First-principles data

## Ga6P3As2Sb (P3m1)
PET-MAD-S 1.6 (machine-learned potential) results
G_VRH: 41.97 GPa
polycrystalline Young's modulus (Hill): 104.3 GPa
elastic modulus C11: 126.3 GPa
elastic modulus C12: 43.75 GPa
elastic modulus C13: 28.55 GPa
elastic modulus C33: 154.6 GPa

## VW3CN3 (Amm2)
MACE-MPA-0 (machine-learned potential) results
G_VRH: 171.6 GPa
polycrystalline Young's modulus (Hill): 449.6 GPa
isotropic Poisson ratio (VRH): 0.310
longitudinal sound speed in the polycrystalline material: 6.673 km/s
speed of sound (shear waves, polycrystal): 3.502 km/s
Debye temperature from elastic wave velocities: 546.0 K

## NaLiZrF6 (P312)
GGA-PBEsol results
G_VRH: 16.18 GPa
polycrystalline Young's modulus (Hill): 41.27 GPa
elastic modulus C11: 62.98 GPa
elastic modulus C12: 27.36 GPa
elastic modulus C13: 18.15 GPa

## CaAl2Se4 (I-4)
SOGGA results
remark: doubtful: it relaxed to a cell whose proportions differ from the given one's by over 8%
G_VRH: 17.19 GPa
polycrystalline Young's modulus (Hill): 43.59 GPa
elastic modulus C11: 77.81 GPa
elastic modulus C12: 16.75 GPa
elastic modulus C13: 21.23 GPa

## LiCaYF6 (P3)
r²SCAN results
G_VRH: 44.18 GPa
polycrystalline Young's modulus (Hill): 113.3 GPa
elastic modulus C11: 122.4 GPa
elastic modulus C12: 55.04 GPa
elastic modulus C13: 66.29 GPa

## KPbSb (P4/nmm)
PET-OMAD-S (machine-learned potential) results
G_VRH: 3.81 GPa
polycrystalline Young's modulus (Hill): 10.71 GPa
elastic modulus C11: 23.20 GPa
elastic modulus C12: 20.46 GPa
elastic modulus C13: 14.94 GPa
elastic modulus C33: 25.18 GPa

## NaIn3As2Te2 (P-4m2)
PET-OMat-S (machine-learned potential) results
G_VRH: 6.81 GPa
polycrystalline Young's modulus (Hill): 19.01 GPa
elastic modulus C11: 57.70 GPa
elastic modulus C12: 11.26 GPa
elastic modulus C13: 22.64 GPa
elastic modulus C33: 46.66 GPa

## Ca3Hg2P4 (C2/m)
GGA-PBEsol results
G_VRH: 31.23 GPa
polycrystalline Young's modulus (Hill): 79.53 GPa
isotropic Poisson ratio (VRH): 0.274
longitudinal sound speed in the polycrystalline material: 4.245 km/s
speed of sound (shear waves, polycrystal): 2.370 km/s
Debye temperature from elastic wave velocities: 282.9 K